Formula; Case; Theory; Result
gaseous RuCl2(NH2)⁻; triplet, anion of: amidodichlororuthenium; ωB97X-D3(BJ); "q_Hirshfeld(Ru) 0.18 e; Hirshfeld charge q(Cl) per atom -0.47 e; Hirshfeld group charge q(NH2) of the amido ligand -0.24 e; Hirshfeld spin population on the Ru atom 1.74; Hirshfeld spin density on each chlorine atom 0.06; amido ligand spin population (Hirshfeld) 0.14"
gaseous Ru(allyl)(cod)⁻; singlet, anion of: (allyl)(1,5-cyclooctadiene)ruthenium; ωB97X-D3(BJ); "q_Hirshfeld(Ru) 0.34 e; allyl ligand charge (Hirshfeld) -0.51 e; Hirshfeld charge on the 1,5-cyclooctadiene ligand -0.82 e"
gaseous Ru(CO)4(OH2); name: aquatetracarbonylruthenium; ωB97X-D3(BJ); "q_Hirshfeld(Ru) 0.19 e; least positive Hirshfeld partial charge among the CO ligands -0.14 e; maximum Hirshfeld partial charge among the CO ligands -0.05 e; Hirshfeld charge on the aqua ligand 0.22 e"
gaseous Ru(CO)3(NCMe)⁺; doublet, cation of: (acetonitrile)tricarbonylruthenium; ωB97X-D3(BJ); "q_Hirshfeld(Ru) 0.38 e; least positive Hirshfeld partial charge among the CO ligands 0.07 e; maximum Hirshfeld partial charge among the CO ligands 0.13 e; Hirshfeld charge on the acetonitrile ligand 0.28 e; Hirshfeld spin population on the Ru atom 0.98; min. Hirshfeld spin pop., single carbonyl ligand 0.00"